First-principles data

| Compound | Symmetry | Case | Method | Remark | Result |
|---|---|---|---|---|---|
| polar orthorhombic (Pca21) HfO2 with Ti on 3.12% of the cation sites | - | stress-free, one Hf31TiO64 SQS, monodomain, 1 = long axis, 3 = polarization direction with fluorite as the nonpolar reference | DFT-LDA | not checked against measurements | d33 -2.5 pm/V; d31 -1.8 pm/V; d32 -1.9 pm/V; d15 -2.1 pm/V; d24 7.7 pm/V; d33,f piezo coefficient of a clamped thin film (c-axis direction) -3.71 pm/V |
| the reaction cyclo[CCHCHCHCHCH]* → cyclo[CCCHCHCHCH]* + H* on Mo(110) | - | - | rev-vdW-DF2 | - | length of the breaking C-H bond in the transition state 1.52 angstrom; absolute value of the transition-state imaginary frequency, frozen slab 1023 1/cm; net atomic Bader charges summed over the adsorbate in the transition state -1.56 e; ZPE correction to E_a,fwd -0.15 eV |
| InGaZnO4 (amorphous, low density, 5.53 g/cm³) | - | Zn atom (bonded to 4 O; 3.60 Å from the defect) at an O vacancy holding two H (charge 0; as two H on metals; the missing O was bonded to 2 In and 1 Zn; nearest metals In at 2.0 Å, Zn at 2.1 Å, In at 2.1 Å, Zn at 3.6 Å and Zn at 3.6 Å) | HSE06 on r2SCAN geometries | such values missed their lab check; a learned potential made the glass | electric quadrupole interaction constant C_Q(⁶⁷Zn) -21.3 MHz |
| diamond cubic Si | Fd-3m | complex formed by C at a substitutional site and N at an interstitial site, charge -1, atom: C with 4 Si at 1.94 to 2.02 Å, part of the defect | PBEsol ΔSCF on r2SCAN geometries | such values missed their lab check; one k-point can split like atoms by about 0.3 eV | C 1s BE shift referenced to the carbon-on-silicon defect with charge 0 -0.68 eV |
| isolated neutral B–Sc atom pair | - | lowest-lying state found, measured from the free-atom dissociation limit | scalar-relativistic r2SCAN | not checked against measurements | pair potential V(r) at r = 1.4 Å 1.876 eV; pair potential V(r) at r = 1.5 Å 0.529 eV; pair potential V(r) at r = 1.6 Å -0.346 eV; pair potential V(r) at r = 1.8 Å -1.916 eV |
| non-crystalline SiO2 carrying 4.1 OH per nm² of surface | - | C atom (in a molecule with no bond to the surface; bonded to 3 H and N; one of 3 alike) of intact adsorbed NMe3, surface coverage 0.69 nm⁻² | r2SCAN ΔSCF on r2SCAN+rVV10 geometries | not checked against measurements; one small patch, and a learned potential made the glass; the surface is metastable, as it has a lower form; at best metastable, as a reacted form is lower | core-level C 1s binding-energy shift (relative to C bonded to 3 H and N in gaseous NMe3) 0.58 eV; initial-state part of the C 1s shift (relative to C bonded to 3 H and N in gaseous NMe3) 1.18 eV; final-state (screening) part of the C 1s shift (relative to C bonded to 3 H and N in gaseous NMe3) -0.60 eV |
| (0001) face of beta-Si3N4 carrying 6.0 NH2 sites and 6.0 NH sites per nm² | - | band of the antisymmetric Si-N stretch of NH bonded to two Si (mixed with the bend of NH bonded to two Si; one mode per cell) at the reacting site after the step N-H* + MoCl5 → N-MoCl4* + HCl, cell area 1.5 nm² | DFT (PBEsol) | such values missed their lab check in r2SCAN+rVV10; the product may have lower forms; less sure, as it couples to atoms that were held | harmonic wavenumber 912 1/cm |
| bcc Fe | - | P at a substitutional site | RPBE | - | on-site magnetic moment of the solute 0.0 μB; difference in total spin moment between the defective and perfect supercells, M(defect) − M(perfect) -0.9 μB |
| monolayer MoS2 with an adsorbed Ta_3 cluster | - | not reacted with the substrate | DFT (PBEsol) | the same calculation in r2SCAN+rVV10 missed its lab check; rests on an intact structure that is metastable against reacting with the surface | energy of the heaped or upright form less the flat-lying form 1.79 eV |
| interstitial Mo inside the layer in free-standing monolayer 2H-MoTe2 | - | - | r2SCAN+rVV10 | - | most stable charge state for E_F at midgap 0.00 e |
| 4H-SiC | - | Rh dopant on a Si site, most favourable atomic arrangement for each defect charge | DD-r2SCAN | not checked against measurements | P_min (q = -1, E_F at VBM), lowest principal value of the elastic dipole tensor P_ij (P > 0 for expansion) 3.1 eV; intermediate principal value of the elastic dipole tensor (positive = expansive) for charge state -1, Fermi level at the VBM 10.3 eV; largest elastic dipole eigenvalue at charge -1, Fermi energy at the valence-band maximum (positive if the lattice expands) 15.0 eV |
| clean (0001) facet of Co | - | reaction MoCp2H2 → MoH(C5H5)2* + H* (MoCp2H2 = bis(cyclopentadienyl)dihydridomolybdenum), 0.84 nm² supercell | r2SCAN+rVV10 | this method missed its lab check on barriers; crowded by its periodic images; the adsorbed molecule has a nearly broken bond | activation barrier from the adsorbed state 0.27 eV |